formula & symmetry & case & theory & remark & result \\
\hline
H3PO4-mediated Ti–O bond scission in the TiO2 model cluster Ti(OH)F2-OTi(OH)3 in water & - & 3 further explicit waters, etchant at 1 mol/L, an alternative to the lowest path found, a path on which the metal first binds the new group & r²SCAN-D4/SMD//B3LYP-D4 & this method missed its lab check; the metal has fewer neighbors than in many solids, so may react far more easily than its film; the metal may hold too few waters; ωB97M-V's barriers on metals are below measured ones; forms with a further bridge, which can be much lower, were left out & ΔG‡(25 °C, largest rise from reactants or any earlier minimum) 54.5 kJ mol⁻¹ \\
amorphous In-Ga-Zn oxide (In:Ga:Zn = 3:1:2) & - & O atom (bonded to 4 In; 3.86 Å from the defect) at an O vacancy holding two H (charge 0; as two H on metals; the missing O was bonded to 1 In and 2 Zn; nearest metals Zn at 2.0 Å, In at 2.0 Å, Zn at 2.3 Å, In at 3.2 Å and Ga at 3.5 Å) & LAK on r²SCAN geometries & such values missed their lab check; a learned potential made the glass & ¹⁷O quadrupole coupling C_Q (eQV_zz/h) 2.54 MHz \\
m-ZrO2(-111) fluorinated to 18.0 F per nm² & - & reaction Zr(py)* + 4 F* → Zr vacancy + ZrF4(py)(g) (py = pyridine) at a top Zr atom (originally bonded to 6 F; already out on the surface, 6.4 Å from its lattice site), in a rebuilt form of the surface, 1.33 nm² cell & RPBE//r²SCAN+rVV10 & not checked against measurements; includes a rearrangement of the surface; the surface has many rebuilt forms, and lower ones may exist; the surface is metastable, as it has a lower form & E_des(etch product) 0.47 eV \\
otherwise clean Ge(001)-2×1, strained by −3.0% in its plane & - & reaction SiH2* → SiH* + H* (decomposition of an adsorbed fragment; the group's H moves to a surface Ge atom that is bonded to its site) bridging neighbouring atoms of two dimers in one row (Ge and Ge), 2.41 nm² cell & transition-state theory on RPBE//r²SCAN+rVV10 & r2SCAN+rVV10 missed its lab check on barriers; a state with two lone dangling bonds may have a lower, spin-polarized form & log10 of k in 1/s for the activated step at a temperature of 300 °C 3.5; log10 of k in 1/s for the activated step at a temperature of 400 °C 4.9; log10 of k in 1/s for the activated step at a temperature of 500 °C 6.0 \\
wurtzite AlN & P6_3mc & Ge_Al–V_N, net spin 1 μB at charge -1 and 0 μB at charge -2, in a metastable form at charge -1 & DD-r²SCAN & one charge is never the lowest (negative U) & ΔQ (-1/-2) 3.11 amu^½ Å; largest atomic displacement between the -1 and -2 charge states 0.29 Å \\
monoclinic ZrO2 & - & N_O–Ti_Zr, in its lowest form at each charge & DD-r²SCAN & the supercell may bias an open shell's anisotropy; not checked against measurements & linear strain dependence of the formation energy under in-plane biaxial tension on (001), defect charge +2, Fermi level pinned at the valence band edge 126 meV/%; strain derivative of the defect formation energy under uniaxial tension along [100], charge state +2, Fermi level at the VBM 55 meV/% \\
Ni(111) slab with an adatom & - & reaction Ni* + CO(g) → Ni(CO)(g) at the added Ni atom (originally bonded to 3 Ni), 1.30 nm² cell & rev-vdW-DF2//r²SCAN+rVV10 & not checked against measurements & energy of the overall reaction per atom removed 1.10 eV \\
sinoite (Si2N2O) & - & F_O center, net spin 1 μB at charge 0 and 0 μB at charge -1, in a metastable form at charge 0 & DFT-r2SCAN & one charge is never the lowest (negative U); it has rearranged away from the named sites; such energies were too low in their lab check & vertical optical emission energy, conduction band to defect, charge 0 before capture 0.10 eV; vertical electron photoionization energy of the defect in charge state -1 5.12 eV; classical (Franck-Condon) emission energy for radiative hole capture at charge -1 0.50 eV; optical ionization energy (vertical) for hole detrapping from charge 0 5.53 eV \\
alpha-Al2O3 & R-3c & C on O's site next to Hf on Al's site, charge +1 & DFT-r2SCAN & such values missed their lab check & initial-state ΔBE(O 1s) vs. defect-free crystal (single atom at r = 3.1 Å from defect center) 0.54 eV; initial-state ΔBE(O 1s) vs. defect-free crystal (single atom at r = 3.2 Å from defect center) 0.19 eV; initial-state ΔBE(O 1s) vs. defect-free crystal (single atom at r = 3.6 Å from defect center) 0.22 eV; initial-state O 1s core-level binding-energy shift relative to the perfect crystal (single atom 3.7 Å from the defect center, lower value of the 2 inequivalent sites at that distance) 0.06 eV; O 1s BE shift vs. defect-free bulk in the initial-state approximation (single atom 3.7 Å from the defect centre, higher-valued of 2 environments at this distance) 0.54 eV; initial-state ΔBE(O 1s) vs. defect-free crystal (single atom at r = 4.3 Å from defect center) 0.58 eV \\
surface reaction AlH(CH3)F_ads → Al(CH3)F_ads + H_ads on RuAl(110), Al/Ru termination & - & - & r²SCAN+rVV10//rev-vdW-DF2 & this method puts whole depositions too far uphill; the slab's lower magnetic state isn't used & ΔE_rxn (species adsorbed separately) -0.02 eV \\
quartz (SiO2) & P3_221 & Al_Si–S_O, charge +1, C1 symmetry & DFT-r2SCAN & the structure may be metastable in r2SCAN & mean Al–O distance (defect Al to 2 O neighbours) 1.688 Å; net spin magnetic moment 0 μ_B \\
subsurface N_i beneath Si/Ti-terminated TiSi(210) & - & axes b < c < a, 1.0 N atoms/nm², most stable site 2.15 to 4.3 Å deep & rev-vdW-DF2 & this method missed its lab check on pure metals & energy change on absorbing one nitrogen atom from NH3 gas, leaving 3/2 H2 in the gas phase (negative if energy is released) 0.73 eV; relative energy vs. surface N 1.12 eV \\
a bilayer of SnSSe (Se-Sn-S from the bottom) on ZrS2 in AbC CbA stacking & - & sites lettered from the bottom, anions in capitals, strained to a common lattice & HSE06-D3(BJ) on r²SCAN+rVV10 geometries & not checked against measurements; sensitive to the layer spacing, which this method didn't relax & ΔE vs. AbC AcB stacking 114.72 meV per unit cell \\
sublimation 1/2 In2(C8H18As)2(Et)4(s) → InAsC12H28(g) (C8H18As has SMILES CC(C)(C)[As-]C(C)(C)C) & - & molecular crystal, space group P2/c, 2 formula units per primitive cell & r²SCAN-D4//rev-vdW-DF2 & the same calculation in rev-vdW-DF2 missed its lab check on differences between like compounds & heat of sublimation at 298 K 158.1 kJ mol⁻¹ \\
TiSi2 & Cmcm & Os on Si's site, the lowest of the inequivalent sites, rich limits set by the pure elements or spontaneous vacancies, ignoring other compounds & optB86b-vdW on r²SCAN geometries & not checked against measurements & Os impurity formation energy in the Ti-rich limit, referenced to bulk Os -0.23 eV; Os impurity formation energy in the Si-rich limit, referenced to bulk Os 0.62 eV \\
gaseous V(NHMe)4⁺ & - & cation of: tetrakis(methylamido)vanadium & ωB97M-V//ωB97X-D3(BJ) & - & lowest-energy spin multiplicity 1 \\
F_i defect in amorphous Ga-Zn oxide, cation ratio Ga:Zn = 2:1 & - & mean over sites & DD-PBE0 + transition-state theory with r²SCAN prefactors & a learned potential made the glass; not checked against measurements; a lower hop is often missed; one hop doesn't show how mobile it is; leaves out hops that are too fast for the theory, which lowers the mean & log10 Γ for the lowest-barrier hop of F to another site, Γ in s⁻¹, q = -1, 100 °C 2.1; log10 Γ for the lowest-barrier hop of F to another site, Γ in s⁻¹, q = -1, 250 °C 5.0; log10 Γ for the lowest-barrier hop of F to another site, Γ in s⁻¹, q = -1, 400 °C 6.7 \\
hydroxylated monoclinic HfO2(001), with 7.6 bridging OH per nm² & - & Cl atom (in AlCl2; bonded to Al) of reacted AlCl3 (split into AlCl2 (on Hf and O) and Cl (on Hf)), coverage 0.95 per nm² & r²SCAN+rVV10 & other products may be lower & bond length d(Cl-Al) 2.13 Å; Δz above the uppermost heavy atom of the adsorbate-free surface 2.8 Å \\
layered hexagonal (held flat) AlN with Zn on 16.7% of the cation sites and Ti on 16.7% of the cation sites & - & clamped to the wurtzite phase's (0001) plane at -1% biaxial strain, one quasi-random Al32Zn8Ti8N48 cell & DFT-r2SCAN & not checked against measurements & a-axis lattice constant 3.136 Å; c-axis lattice parameter 4.594 Å \\
interstitial O near the interfaces of the Hf0.5Zr0.5O2/SiO2 stack on Si(001) & - & 1.5 Å into the amorphous SiO2 from interface 2, the first interface of SiO2 with Hf0.5Zr0.5O2, bonded to 1 O + 1 Si at charge 0, bonded to 2 Si at charge -2 & TASK & one site in one model; one charge is only metastable; not converged with the cell's size; the same calculation in HSE06 missed its lab check & (0/-2) charge transition level above the Si VBM -1.41 eV \\
amorphous ZnSnO3 & - & reaction Zn-O + H2 → Zn-H + H-O of one molecule with one Zn-O bond, at one 2.06 Å bond picked as typical, with the attacked Zn bonded to 5 O, and the leaving O to 2 Sn and 2 Zn at angles of 104°, 109° and 110° to the bond & r²SCAN on r²SCAN+rVV10 geometries & barely checked against measurements; a learned potential made the glass; probably about 0.2 eV too low, to judge by coupled cluster on molecules; the search is unsure in glasses with a metal; reducing the cations instead may be far more favourable; the attacked bond doesn't fully break; a higher saddle may lie on the way & energy of the activated complex relative to the free gas and the bare glass 1.75 eV; E_a (from the molecule's lowest state next to the bond) 0.84 eV \\
cubic BAs & F-43m & in uniaxial strain normal to (100), lateral lattice held & DFT-r2SCAN & - & bond distance r_B–As (bond with the largest elongation, ε_tensile = 15%) 2.181 Å; bond distance r_B–As (bond with the largest elongation, ε_tensile = 18%) 2.204 Å; bond distance r_B–As (bond with the largest elongation, ε_tensile = 21%) 2.227 Å; bond distance r_B–As (bond with the largest elongation, ε_tensile = 24%) 2.250 Å; bond distance r_B–As (bond with the largest elongation, ε_tensile = 27%) 2.274 Å; bond distance r_B–As (bond with the largest elongation, ε_tensile = 30%) 2.298 Å \\
rutile GeO2 & P4_2/mnm & Cu_Ge center, charge -2, spin 1/2, about C2h symmetry, nucleus: Ge with 6 O at 1.79 to 1.93 Å, 3.44 Å from the atom with the most spin, mean of 4 alike & DD-PBE0 on HSE06 geometries & the isotropic part lacks core polarization & ⁷³Ge Fermi contact hyperfine interaction 0.91 MHz; b(⁷³Ge) (hyperfine tensor with A∥ = a + 2b) -0.06 MHz \\
S-for-N substitution at an N dangling-bond site back-bonded to two Si, near the Si2N2O/Si(001) interface & - & 0.4 Å into the amorphous Si2N2O from interface 1 & DFT-HSE06 & one site in one model; the defect moves or rebonds away from this site & net magnetic moment (spin only) in charge state +2 0.00 μ_B; closest-neighbor bond length of the S atom, to Si, charge state +2 2.011 Å; IAO partial charge on S (charge state +2) -0.23 e \\